Simulation summary

Q: What does AM05 give for Mg12Zn2In3Ga [P-6] (+3% biaxial strain in the (10-10) plane)?
A: The DOS within ~0.4 eV of E_F is 0.405 states/eV per atom.